Crystal; Space group; Case; Method; Result; measured
HfNi₄As₄ (hafnium nickel arsenide); No. 44; -; r2SCAN+rVV10; "calculated density 9.11 g/cm3; E_hull (compound itself excluded from the hull) 45 meV atom⁻¹; atomization energy per atom 4.77 eV per atom; electronic density of states at the Fermi level N(E_F) 0.47 per eV per atom"; -
NiScSe (nickel scandium selenide); No. 2; -; r2SCAN+rVV10; formation energy from the elements -1.22 eV per atom; -
In2Ge2Te; I41/amd; (215) surface; r2SCAN+rVV10; surface energy σ 0.63 J/m^2; -
Nb₆BiSb (niobium bismuth antimonide); No. 210; -; DFT (r2SCAN); volume per atom 18.8 Å³ per atom; -
Y₂CoSnO₆ (yttrium cobalt tin oxide); No. 166; -; r2SCAN+U+rVV10; net spin moment 0.00 μB/atom; -
Nb₂VS₄ (niobium vanadium sulfide); No. 58; -; DFT (r2SCAN); net spin moment 0.00 μB/atom; -
Cd₃InCr₈AsSe₃S₁₂(001) surface; No. 6; -; DFT (r2SCAN); surface energy σ 0.73 J/m^2; -
W₃N₅ (tungsten nitride); No. 63; -; DFT (r2SCAN); "calculated density 11.22 g/cm3; E_hull (compound itself excluded from the hull) 291 meV atom⁻¹; atomization energy per atom 6.22 eV per atom; electronic density of states at the Fermi level N(E_F) 0.16 per eV per atom"; W0.6N (alloy, δ_H^IV, P63): density = 10.63 g/cm³ (film, X-ray density from approximate composition)